{"formula": "orthorhombic MnCoGe(001) surface", "case": "thickness t = 7.0 Å", "xc": "HSE", "remark": "doubtful: it includes the strain energy of another functional's geometry", "surface energy γ [J/m2]": 1.37}
{"formula": "Y2PdGa", "sg": "P4/mmm", "case": "(110) surface, 9.9 Å film", "xc": "PET-OMat-S (machine-learned potential)", "surface energy γ [J/m2]": 0.94}
{"formula": "Ta7Cr6", "sg": "R-3m", "case": "(10-11) surface, 12.6 Å film", "xc": "GGA-PBEsol", "surface energy γ [J/m2]": 3.29}
{"formula": "Mg5 Mn1 Pt6(001) surface", "sg": "Immm, #71", "case": "thickness t = 6.2 Å", "xc": "GGA-PBEsol", "surface energy γ [J/m2]": 1.60}
{"formula": "In1 Ti5(010) surface", "sg": "Cmmm, #65", "case": "thickness t = 12.5 Å", "xc": "PET-MAD-S 1.6 (machine-learned potential)", "surface energy γ [J/m2]": 2.27}
{"formula": "ordered Li3As0.5Sb0.5(11-20) surface", "sg": "P-6m2, #187", "case": "thickness t = 6.7 Å", "xc": "BLYP", "remark": "doubtful: it includes the strain energy of another functional's geometry", "surface energy γ [J/m2]": 0.54}
{"formula": "NbW4", "sg": "C2/m", "case": "(110) surface, 4.2 Å film", "xc": "GGA-PBEsol", "surface energy γ [J/m2]": 3.63}
{"formula": "Al2 As1 In3 N4(11-20) surface", "sg": "R3m, #160", "case": "thickness t = 3.5 Å", "xc": "r²SCAN", "surface energy γ [J/m2]": 0.82}